formula, symmetry, system, functional, remark, Fermi level above the bulk VBM at which the defect at the core changes between charge states +2 and 0 [eV]
indium phosphide (InP), "F-43m, #216", "Sb on P's site at the In core of the 90° Shockley partial, Burgers vector 1/6⟨112⟩, line along ⟨110⟩, glide plane (111), core structure: glide set, with the double-period reconstruction, one defect per 16.7 Å of line", HSE06 on r²SCAN geometries, "not checked against measurements; includes the potential of a charged line, which depends on the cell", 0.91